{"formula": "C2N2S", "sg": "Pbca", "case": "+2% biaxial strain in the (100) plane", "xc": "HSE06+D3(BJ)", "calculated energy gap [eV]": 5.0}
{"formula": "Nb2SnReSe8", "sg": "Cm", "case": "under uniaxial strain of +0.75% in the [010] direction", "xc": "r²SCAN+rVV10", "calculated energy gap [eV]": 0.0}
{"formula": "MnFe5Pt6", "sg": "Cmmm", "xc": "PBEsol+DMFT", "remark": "not the ground state", "calculated energy gap [eV]": 0.0}
{"formula": "Kr", "sg": "R-3m", "case": "at 8 GPa", "xc": "HSE06+D3", "calculated energy gap [eV]": 9.3, "measured": "Kr (solid, Fm-3m) at ambient pressure: band gap 11.61 eV"}